Calculated properties

PBEsol run on ScGa2Y3N6 in Cm finished: average Y-site bond length (4 nearest neighbors) = 2.244 Å
PBEsol run on D019 Mg3Sn finished: mean density of states in a window of roughly ±0.2 eV centred on E_F = 0.453 states/eV per atom
LDA run on Si7C in P-43m finished: calculated energy band gap = 0.00 eV
PET-OMAD-S (machine-learned potential) run on Al4PSb3 in Pmm2 finished: K_0 = 56 GPa
PBE run on Cs2MnSnTe4 in Fddd, under uniaxial strain of +3.6% in the [010] direction, other dimensions fixed finished: orientationally averaged effective hole mass (harmonic average) = 0.412 m₀, largest local spin magnetic moment μ_spin = 4.194 μ_B, energy relative to the unstrained structure = 1.834 meV atom⁻¹, longitudinal stress in uniaxial tension (+) or compression (−) = 0.386 GPa
MACE-MPA-0 (machine-learned potential) run on HfMoN2 in P-6 finished: C44 = 53.23 GPa, isotropic Poisson ratio (VRH) = 0.378, polycrystalline P-wave velocity = 5.095 km/s, v_t (polycrystal) = 2.260 km/s, elastic Debye temperature θ_D = 332.5 K
PBEsol run on Ga2HgSn in Cm, constrained to the HgPb2Sn lattice finished: electronic DOS g(E_F) = 0.519 states/eV per atom
PBE run on RuCoNi2 in Cc, +2.4% uniaxial strain along [100] finished: atomic volume = 11.8 Å^3/atom